Simulation summary

Within LAK on r2SCAN geometries, a Ga atom (neighbours O at 1.83, 1.84 and 1.89 Å; H at 1.65 Å; nearest metal Ga at 3.06 Å; 1.65 Å from the defect) at an O vacancy holding two H (charge 0; as two H on metals; the missing O was bonded to 1 In, 1 Ga and 2 Zn; nearest metals Ga at 1.9 Å, Zn at 2.1 Å, Zn at 3.1 Å, In at 3.3 Å and In at 3.4 Å) in amorphous InGaZnO4 (cooled at 270 K/ps) (remark: such values missed their lab check; a learned potential made the glass; includes a lasting rearrangement of the glass) is found to have a C_Q(⁷¹Ga) of 25.3 MHz and an electric field gradient asymmetry parameter of 0.45.
A Ga atom (bonded to 5 O; 2.91 Å from the defect) at interstitial H (charge +1; as a hydroxyl; nearest metals Ga at 2.4 Å, Ga at 2.6 Å, In at 2.7 Å, Ga at 2.9 Å and Ga at 3.6 Å) in amorphous InGaO_x (In/Ga = 1/5) was studied in DFT-r2SCAN (remark: such values missed their lab check; a learned potential made the glass), where its C_Q(⁷¹Ga) equals -19.9 MHz and its electric field gradient asymmetry parameter equals 0.51.
Within HSE06 on r2SCAN geometries, a Ga atom (bonded to 4 O; 3.66 Å from the defect) at an O vacancy holding one H (charge +1; as H on metal; the missing O was bonded to 1 Ga and 3 Zn; nearest metals Zn at 1.7 Å, Zn at 1.8 Å, Zn at 2.6 Å, Ga at 3.2 Å and Ga at 3.2 Å) in amorphous GaZnO_x (Ga/Zn = 1/1) (remark: such values missed their lab check; a learned potential made the glass; includes a lasting rearrangement of the glass) is found to have a C_Q(⁷¹Ga) of 15.7 MHz.
Within r2SCAN with semicore states, a Ga atom (bonded to 5 O at 1.87 to 2.01 Å) (the higher in coupling of 2 such) in Ga$_2$O$_3$ with an amorphous structure (quenched, defect-free, sample ID 2) (remark: such values missed their lab check; a learned potential made the glass) is found to have a C_Q(⁷¹Ga) of 24.8 MHz.
Within DFT-r2SCAN, a Ga atom (bonded to 4 O; 3.18 Å from the defect) at interstitial H (charge -1; as H on metal; nearest metals Ga at 1.6 Å, Zn at 1.8 Å, Ga at 2.9 Å, Ga at 3.2 Å and Zn at 3.2 Å) in amorphous Ga-Zn oxide (Ga:Zn = 2:1) (remark: such values missed their lab check; a learned potential made the glass; usually not the lowest form at this charge; includes a lasting rearrangement of the glass) is found to have a C_Q(⁷¹Ga) of 15.5 MHz and an electric field gradient asymmetry parameter of 0.75.
A Ga atom (bonded to 5 O; to 4 O without the defect; 3.64 Å from the defect) at an O vacancy (charge 0; the missing O was bonded to 2 In and 1 Ga; nearest metals Ga at 1.6 Å, In at 1.7 Å, In at 2.2 Å, Zn at 2.7 Å and Ga at 2.7 Å) in amorphous In-Ga-Zn-O (In:Ga:Zn = 1:3:2) was studied in HSE06 on r2SCAN geometries (remark: such values missed their lab check; a learned potential made the glass), where its C_Q(⁷¹Ga) equals 26.5 MHz.
A Ga atom (bonded to 5 O; 3.99 Å from the defect) at an O vacancy holding one H (charge +1; as H on metal; the missing O was bonded to 3 Ga; nearest metals Ga at 1.8 Å, Ga at 2.0 Å, Ga at 2.0 Å, Zn at 3.2 Å and Ga at 3.4 Å) in amorphous Ga-Zn oxide (Ga:Zn = 5:1) was studied in HSE06 on r2SCAN geometries (remark: such values missed their lab check; a learned potential made the glass; includes a lasting rearrangement of the glass), where its C_Q(⁷¹Ga) equals 20.0 MHz.